Computed values

compound & space group & theory & remark & PoO$_2$–PoS$_2$ mixing energy (Fm-3m endmembers as reference) [meV per atom] \\
\hline
Po$_2$S$_3$O & No. 224 & LDA & doubtful: it includes the strain energy of another functional's geometry & 253.5 \\
Po$_4$S$_5$O$_3$ & No. 215 & PBEsol & doubtful: the cell and its end members may not have kept one structure & 290.9 \\
Po$_2$SO$_3$ & No. 224 & rSCAN & doubtful: it includes the strain energy of another functional's geometry & 393.6 \\